Within PBEsol, Y₅Ru₄Ni (P4/mmm) is found to have a bulk modulus of 118 GPa.